Formula, Symmetry, System, Method, Remark, Result
4H-SiC, P63mc, "B on Si's site next to vanadium (V, which isn't a vacancy) on Si's site, 4H polytype, charge -1, spin 1/2, on the hexagonal site of Si and the quasi-cubic site of Si, about C1 symmetry, nucleus: C with 1 B at 1.73 Å, 2 Si at 1.87 to 1.88 Å and 1 V at 1.95 Å, 1.95 Å from the atom with the most spin", HSE06, -, isotropic ¹³C hyperfine coupling constant -20.0 MHz; b(¹³C) (where A∥ = a + 2b) 1.87 MHz; atomic spin population (Voronoi partitioning) -0.029 electrons; integrated s spin density inside the atomic PAW sphere -0.004 electrons; site-projected net spin of p character (PAW sphere) -0.025 electrons
C, Fd-3m, "Be-Sn pair (Be_C–Sn_C), charge -1, spin 1/2, about C3v symmetry, nucleus: C with 3 C at 1.50 to 1.51 Å and 1 Sn at 1.93 Å, 3.3 Å from the atom with the most spin, mean of 3 alike", r2SCAN on HSE06 geometries, in a test radical the isotropic part was over 25% off the all-electron value, isotropic ¹³C hyperfine coupling constant 15.6 MHz; b(¹³C) (where A∥ = a + 2b) 2.84 MHz
corundum (Al2O3), -, "C-Ga pair (C_O–Ga_Al), charge +1, spin 1/2, about C1 symmetry, nucleus: C with 1 O at 1.52 Å, 2 Al at 1.94 to 2.04 Å and 1 Ga at 2.01 Å, part of the defect and with the most spin", r2SCAN on HSE06 geometries, this charge is never the stable one; in a test radical the isotropic part was over 25% off the all-electron value, isotropic ¹³C hyperfine coupling constant 126 MHz; b(¹³C) (where A∥ = a + 2b) 70.4 MHz